clean Co(0001), surface Co atom (bonded to H and 9 Co, and to C of the adsorbate; level with the adsorbate-free surface's top heavy atom) beside the adsorbed product of the step NMe2* → MeN=CH2* + H* (earlier: NMe2 is adsorbed alone), surface coverage 1.19 nm⁻² by r2SCAN on r2SCAN+rVV10 geometries (remark: the product may have lower forms) → Bader charge on Co in the ground state 0.06 e, Bader charge of Co with the core hole (hole charge included) -0.04 e, local spin magnetic moment on Co in the ground state 1.68 μ_B, μ_spin(Co) with the core hole 0.45 μ_B